First-principles data

Compound	Symmetry	Case	Method	Remark	Result
P21/c HfO2 containing clusters of neighboring substitutional Ce atoms at an overall cation fraction of 12.5%	-	Hf28Ce4O64 periodic cell, no epitaxial constraint, relaxed lattice	r2SCAN+rVV10	-	crystal density 9.672 g/cm3; effective polar phonon frequency ω_eff 328 1/cm
AlSb	F-43m	B on Al's site at the intrinsic stacking fault on (111), charge 0	HSE06 on r2SCAN geometries (VASP)	not checked against measurements	E_seg at the site nearest the fault plane, negative for binding 0.027 eV; E_seg at the most stable site near the fault, negative for binding -0.007 eV
gaseous NiCl2(py)	-	py: pyridine	PBE0-D3(BJ)	-	molecular dipole 7.62 D; HOMO level -7.67 eV; computed HOMO–LUMO gap 4.50 eV; ZPVE 246.4 kJ/mol; S° at T = 298 K 422 J/(mol K); harmonic frequency of the strongest IR band 441 1/cm
model SiOCH: methylated a-SiO2, 2.8 Si-CH3 nm⁻², 1.4 OH nm⁻²	-	isopropanol adsorbed, supercell area of 1.45 nm²	HSE06-D3(BJ)//r2SCAN+rVV10	not checked against measurements; one patch of a glass that a learned potential made; the slab may have a lower form	energy of molecular adsorption, with negative values meaning bound -0.85 eV
bare (110)-oriented tantalum surface	-	C atom (in C8H10O2Ru; bonded to 3 C and Ru; one of 2 alike) of the adsorbed product of the step Ru(dmbd)(CO)3 → Ru(dmbd)(CO)2* + CO* (dmbd = 2,3-dimethylbutadiene), surface coverage 0.81 nm⁻²	PBEsol ΔSCF on r2SCAN+rVV10 geometries	not checked against measurements; the product may have lower forms; a charge-transfer final state, so the main line may lie higher	core-level C 1s binding-energy shift (relative to C bonded to 3 C and Ru in gaseous Ru(dmbd)(CO)3, after adding the adsorbate-free surface's work function) -1.37 eV
bare W(110)	-	ordered monolayer of the carboxylic acid C13H26O2 (R-COOH → RCOO* + ½ H2, R = dodecyl)	rev-vdW-DF2	this kind of calculation missed its lab check; at one density or more, a carboxylate has bent over, and binds through its carbon too; at one density or more, a packing with broken molecules is lower, so the layer may not last	most stable coverage by energy per molecule (among 3.54, 4.04 and 4.72) 3.54 molecules/nm²
polar Pca2₁ Hf0.5Zr0.5O2 containing Gd on 12.5% of cation sites together with compensating O-site vacancies on 3.12% of O sites	-	stress-free, one Hf14Zr14Gd4O62 SQS, monodomain, 1 = long axis, 3 = polarization direction with fluorite as the nonpolar reference	HSE06 hybrid DFT	not checked against measurements	elastic constant C44 76 GPa; elastic constant C55 56 GPa; elastic constant C66 96 GPa
β-Si3N4(0001) functionalized with Si-H (6.0 nm⁻²) and NH (6.0 nm⁻²)	-	RuO4 adsorbed, supercell area of 1.50 nm²	r2SCAN+rVV10	an electron probably moves on adsorption	shortest Ru–N distance between the molecule and the surface (Ru in the molecule, N in the surface) 3.31 Å; net Bader charge on the adsorbed molecule -0.17 e
amorphous TiO2 with 4.1 OH/nm²	-	H2O adsorbed on a full inhibitor layer of aniline (bound by aniline + OH* → C6H6N* + H2O; 2.7 per nm²), 10 Pa gas pressure, 1.46 nm² cell	transition-state theory on r2SCAN+rVV10	this method missed its lab check on layers' densities and losses; one patch of a glass that a learned potential made	log10 θ_eq of the intact molecule at 250 °C, neglecting reactions -5.3
gas-phase dissociation GaH2Ph⁺ → GaH2 + Ph⁺	-	-	ωB97M-V//ωB97X-D3(BJ)	not checked against measurements	E_diss at 0 K 2.90 eV
gas-phase dissociative electron attachment e⁻ + ZnMe(vinyl) → ZnMe⁻ + C2H3	-	-	r2SCAN-D4//ωB97X-D3(BJ)	not checked against measurements	0 K thermochemical threshold energy 2.52 eV
NO* + * → N* + O* on Al-terminated Al3Ta(110), with * a surface site	-	-	optB88-vdW//rev-vdW-DF2	the same calculation in rev-vdW-DF2 missed its lab check	transition-state energy relative to the adsorbed reactant 0.24 eV
water attack on cluster-modeled SiO2 (Si(OH)3-OSiF3) with Si-O bond rupture in aqueous solution	-	neat H₂O, 3 added explicit H₂O, associative route other than the lowest-lying one located	ωB97M-V/C-PCM//B3LYP-D4	this method missed its lab check	ΔG‡(25 °C, largest rise from reactants or any earlier minimum) 96.7 kJ/mol
Mo(110)/bcc-Ta(110) (coincidence interface, interfacial solute: C)	-	one solute atom per 0.63 nm², with Ta strained 1.1% and 1.1% to fit a 9:8 surface-cell match at 19.5° rotation	r2SCAN meta-GGA	not checked against measurements; an idealized interface, with no sites tried inside the Ta; an atom of the conductor has entered the other material	energy change on moving the solute from an interstitial site in bulk Mo to the most stable segregation site -1.41 eV
HfO2, polar orthorhombic phase (Pca21)	-	polar-phase (101) in-plane lattice, ε_∥ = +2%, this phase in its lowest-energy epitaxial orientation	r2SCAN+rVV10	not checked against measurements	ΔE vs. polar Pca21 film 0.0 meV per formula unit
V_O–N complex near the a-Al2O3/a-InGaZnO4 interface	-	0.6 Å from interface 1 on the amorphous Al2O3 side	TASK	one site in one model; the glass itself may hold the carrier; includes a wider rearrangement of the stack; the same calculation in HSE06 missed its lab check	Fermi level above the amorphous InGaZnO4 VBM at which charge states +3 and +2 have equal formation energy 0.54 eV; Fermi level above the amorphous InGaZnO4 VBM at which charge states +2 and 0 have equal formation energy 0.62 eV; Fermi level above the amorphous InGaZnO4 VBM at which charge states +2 and -1 have equal formation energy 0.70 eV
a-InGaZnO4 (low density, 4.75 g/cc)	-	Zn atom (bonded to 3 O at 1.82 to 2.02 Å), sample 8, generated by quenching, no defect introduced	r2SCAN meta-GGA	such values missed their lab check; a learned potential made the glass	⁶⁷Zn quadrupole coupling constant (C_Q) 54.1 MHz; asymmetry parameter of the nuclear quadrupole interaction 0.71
bare Si(100) slab with p(2×2) dimer buckling	-	Cl atom (in Cl2Sn; bonded to Sn, and to Si of the surface; one of 2 alike) of reacted SnCl4 (split into Cl2Sn (on Si) and 2 × Cl (on Si)), surface coverage 0.85 nm⁻²	r2SCAN+rVV10	other products may be lower	Cl-Sn bond distance 2.74 Å; Cl(adsorbate)-Si(surface) bond distance 2.29 Å; perpendicular height above the outermost heavy atom of the adsorbate-free substrate 1.4 Å
individual C atom on a suspended single-layer h-BN membrane with an isolated boron monovacancy	-	at the saddle point for passage through the sheet	r2SCAN+rVV10	-	harmonic wavenumber ν̃ of the highest-frequency guest mode (rigid membrane) 1146 1/cm; harmonic wavenumber ν̃ of the 2nd highest guest mode (rigid membrane) 1143 1/cm; harmonic wavenumber of the guest with the sheet held still (3rd highest mode, negative if imaginary) -260 cm-1
Si–F bond-breaking reaction of SiF3-F with H3PO4 in water	-	3 additional explicit water molecules, 1 M etchant, associative mechanism	PBE0-D3(BJ)/SMD//B3LYP-D4	this method missed its lab check	relative Gibbs energy of the pre-reactive complex (25 °C, separated reactants as zero) 31.6 kJ/mol; ΔG at 25 °C from the separated reactants to the first transition state (Si–O bond formation with hydrogen transfer) 39.3 kJ/mol; ΔG(INT1, adduct) at 25 °C relative to separated reactants -10.7 kJ/mol; Gibbs free energy of TS2 (Si–O bond formation) relative to the separated reactants at 25 °C 9.3 kJ/mol; relative Gibbs energy of the adduct INT2 (25 °C, separated reactants as zero) -12.9 kJ/mol; free energy of the third transition state (Si-F bond breaking with hydrogen transfer) with respect to the isolated reactants at 25 °C 40.4 kJ/mol
gas-phase oxidative addition Mo(CH2CHCH2)Cp(CO) + H2O → MoH(CH2CHCH2)Cp(OH)(CO)	-	-	transition-state theory with Eckart tunneling on ωB97M-V//ωB97X-D3(BJ)	this method missed its lab check on rates; part of the path wasn't followed, so the barrier may be higher; may be far slower at low pressure	base-10 logarithm of the high-pressure-limit probability of reaction per collision at 100 °C -10.0; base-10 logarithm of the high-pressure-limit probability of reaction per collision at 200 °C -9.0; base-10 logarithm of the high-pressure-limit probability of reaction per collision at 300 °C -8.3; base-10 logarithm of the high-pressure-limit probability of reaction per collision at 400 °C -7.7
HfO2/SiO2 on Si0.75Ge0.25(001) strained to Si	-	Si atom (bonded to 3 Si at 2.36 to 2.38 Å and 1 Ge at 2.43 Å; 5.6 Å from the defect's centre; 1.8 Å into the Si0.75Ge0.25 from the Si0.75Ge0.25/SiO2 interface at the channel's upper face) at interstitial H (charge -1; 1.4 Å into the amorphous SiO2 from the Si0.75Ge0.25/SiO2 interface at the channel's upper face) in a stack	r2SCAN ΔSCF on HSE06 geometries	atoms' shifts narrowly missed their lab check; one small model of the interface; the alloy is an ordered stand-in; the frozen core made Si's shifts 12% too large in test molecules	ΔE_B(Si 2p) with respect to the mean E_B inside the Si0.75Ge0.25 without the defect -0.35 eV
Mo (110), bare	-	reaction C6H17N2Si* + H2O → SiMe2(NMe2)2 + OH* at a full inhibitor layer of bis(dimethylamino)dimethylsilane (bound by SiMe2(NMe2)2 → SiC6H17N2* + ½ H2; 2.0 per nm²), 10 Pa gas pressure, 1.54 nm² cell	transition-state theory on optB88-vdW//r2SCAN+rVV10	r2SCAN+rVV10 missed its lab check on layers' densities and losses	log10 of the fraction of impinging molecules that react at 250 °C -6.7
Si3Ge (space group P-4m2) with 12.5% of the Ge atoms replaced by Al (1.5×10²¹ cm⁻³)	-	ordered alloy, neutral dopants in a periodic supercell, undoped r2SCAN lattice parameters, without SOC	TASK on r2SCAN geometries	not checked against measurements	computed host E_g without dopants 0.756 eV
polar orthorhombic (Pca21) Hf0.5Zr0.5O2 with Ba on 3.12% of the cation sites and compensating vacancies on 1.56% of the O sites	-	(111) film at +1% biaxial strain, one quasi-random Zr16Hf15BaO63 cell, single domain, axis 1 the long one and 3 along the polarization as counted from fluorite	r2SCAN meta-GGA	not checked against measurements	elastic constant C11 310 GPa; elastic constant C22 358 GPa; elastic constant C33 363 GPa; elastic constant C23 114 GPa; elastic constant C13 86 GPa; elastic constant C12 111 GPa
amorphous In-Ga-Zn oxide (In:Ga:Zn = 2:1:1)	-	O atom (neighbours Ga at 1.97 Å (which has 4 O), In at 2.19 Å (5 O), In at 2.24 Å (6 O), In at 2.34 Å (6 O)), defect-free, quenched sample 2, 1 eV broadening, energy scale calibrated to ZnO's measured peak	r2SCAN with a full core hole	such values missed their lab check; a learned potential made the glass	oxygen K-edge XAS onset (0.25 Mb cross-section threshold) 531.54 eV; center of mass of the O K-edge XAS spectrum between 528 and 548 eV 538.20 eV; E_peak (O K-edge XAS, peak 1 of 3) 533.9 eV; E_peak (O K-edge XAS, 2nd of 3 peaks) 537.3 eV; O K-edge absorption peak energy (3rd of 3 peaks) 544.7 eV
gaseous [(GaF3)2]⁺	-	doublet, cation of: gallium trifluoride dimer	ωB97X-D3(BJ)	-	ZPE correction 0.401 eV; lowest harmonic vibrational frequency 98 1/cm; highest harmonic frequency 816 1/cm
bare AlN(10-10)	-	band of the rock of CH3 bonded to Si (the highest in wavenumber of 3 such; one mode per cell) at the reacting site after the step SiMe3(NMe2) → SiMe3* + NMe2*, simulation cell of 0.9 nm²	rev-vdW-DF2	not checked against measurements; the product may have lower forms	IR band intensity per simulation cell (electric field along the surface normal) 56 km/mol
gas-phase reaction SiH3(NiPr2) + H2O → SiH3(OH) + HNiPr2	-	-	CCSD(T)//PBE0-D3(BJ)	not checked against measurements	reaction enthalpy at 298 K -45.0 kJ/mol
polar Pca2_1 Hf0.5Zr0.5O2(001) slab between the Ti faces of two TiN(111) electrodes shorted together	-	8 cation planes thick, ordered alloy, rock-salt TiN strained to fit the film, abrupt single-domain model, polarization counted from cubic fluorite, with Ti in place of all the outermost cations at its top interface, at the top electrode	RPBE on r2SCAN+rVV10 geometries	the same calculation in r2SCAN+rVV10 missed its lab check; sensitive to spin; includes any change in the interface's bonding	Φ_n(P away from electrode) − Φ_n(P toward electrode) 0.59 eV
splitting of chemisorbed SiF3I into adsorbed SiF2I and a fluorine adatom on Si-terminated NiSi2(111)	-	-	r2SCAN+rVV10//rev-vdW-DF2	the same calculation in rev-vdW-DF2 missed its lab check; the path may rise further; only an estimate, as no saddle converged	transition-state energy relative to the adsorbed reactant 0.53 eV; apparent activation energy relative to the gas-phase reactant 0.17 eV
monoclinic Ga2O3	-	interstitial Cl (Cl(i)) diffusion, path: the lowest for long-range travel along one line, charge -1	HSE06 hybrid DFT	not checked against measurements	activation barrier for hopping 0.23 eV